Computed values

SnMg2GeP4 (space group #82) | DFT-PBEsol (remark: doubtful) | CBM effective mass 0.21 m_e
HfTiS4 (space group Pmn21) | DFT-r2SCAN | CBM effective mass 0.83 m_e